First-principles data

rev-vdW-DF2 gives an ordered monolayer of the phosphonic acid C8H19O3P (R-PO(OH)2 → RPO3H* + ½ H2, R = octyl) on clean Ta(110) (3.72 molecules per square nanometre, with 2 in the computational cell) a mean number of bonds to the surface of 3 per molecule.
rev-vdW-DF2 gives an ordered monolayer of the carboxylic acid C7HF5O2 (R-COOH → RCOO* + ½ H2, R = pentafluorophenyl) on bare Ir(111) (2.62 molecules per nm², 1 per cell) a mean number of bonds to the surface of 2 per molecule and a mean bond length from the molecule's O to the surface's Ir of 2.10 Å.
rev-vdW-DF2 predicts that an ordered monolayer of the thiol C6HF5S (R-SH → RS* + H*, R = pentafluorophenyl, H* on a surface anion) on bare m-WO3(001) surface (1.84 molecules per square nanometre, with 1 in the computational cell) (remark: protons moved, so the layer isn't quite the equation's product) has a mean number of bonds to the surface of 1 per molecule and a bond length from the molecule's S to the surface's W of 2.98 Å.
rev-vdW-DF2 predicts that an ordered monolayer of the silanetriol C12H12O3Si (O-H* + R-Si(OH)3 → O-Si(OH)2R* + H2O, R = biphenyl-4-yl) on 4H-SiC(0001):OH, with a 1:1 ratio of OH to top-layer Si atoms (3.49 molecules per square nanometre, with 2 in the computational cell) (remark: on the hexagonally stacked one of this polytype's two terraces; the silanes aren't cross-linked) has a mean number of bonds to the surface of 1 per molecule and a mean bond length from the molecule's Si to the surface's O of 1.64 Å.